Simulation summary

According to DFT-PBEsol, TiNbCN [P3m1] has a calculated density of 6.514 g/cm3, a mean nearest-neighbor separation of 2.179 Å, a unit-cell edge length a of 3.028 Å, a c-axis lattice parameter of 5.355 Å and an average Ti-site bond length (6 nearest neighbors) of 2.167 Å.
At the DFT-PBEsol level, Nb2CN [P-6m2] shows a calculated density of 8.216 g/cm3, a mean nearest-neighbor separation of 2.183 Å, a unit-cell edge length a of 3.019 Å, a c-axis lattice parameter of 10.85 Å and an average Nb-site bond length (6 nearest neighbors) of 2.209 Å.
According to DFT-PBEsol, ordered Ta0.5Nb0.5Si2 [P4/mmm] has a calculated density of 7.404 g/cm3, a mean nearest-neighbor separation of 2.667 Å, a unit-cell edge length a of 3.255 Å, a c-axis lattice parameter of 8.178 Å and an average Nb-site bond length (10 nearest neighbors) of 2.687 Å.
At the DFT (r2SCAN) level, B1 AgBr shows a calculated density of 6.449 g/cm3, a mean nearest-neighbor separation of 2.891 Å, a unit-cell edge length a of 5.783 Å and an average Br-site bond length (6 nearest neighbors) of 2.891 Å. In the lab, it shows a density of 6.4772 g/cm³ (bromargyrite, X-ray density) and a = 5.774 Å (fcc).
At the DFT (r2SCAN) level, LiAlO2 [I41/amd] shows a calculated density of 3.544 g/cm3, a mean nearest-neighbor separation of 1.893 Å, a unit-cell edge length a of 3.862 Å, a c-axis lattice parameter of 8.283 Å and an average Al-site bond length (6 nearest neighbors) of 1.920 Å. In the lab, LiAlO2 (I41/amd) shows a density of 3.51 g/cm³ (δ) and a = 3.887, c = 8.3 Å (δ).
According to DFT-PBEsol, CaGe2 [I4/mmm] has a calculated density of 4.381 g/cm3, a mean nearest-neighbor separation of 2.548 Å, a unit-cell edge length a of 4.157 Å, a c-axis lattice parameter of 8.130 Å and a Ge-site bond distance averaged over the first neighbor shell of 2.386 Å.
At the DFT (r2SCAN) level, ordered Ba0.875Sr0.125 [Fm-3m] shows a calculated density of 3.322 g/cm3, a mean nearest-neighbor separation of 4.525 Å, a unit-cell edge length a of 12.80 Å, an average distance from Sr to its 12 nearest neighbors of 4.525 Å and an average distance from Ba to its 12 nearest neighbors of 4.525 Å.
According to DFT-PBEsol, W [P6/mmm] has a calculated density of 18.99 g/cm3, a mean nearest-neighbor separation of 2.577 Å, a unit-cell edge length a of 4.649 Å, a c-axis lattice parameter of 2.577 Å and a W-site bond distance averaged over the first neighbor shell of 2.862 Å. Measurements on W (cubic, Im-3m) find a density of 19.3 g/cm³.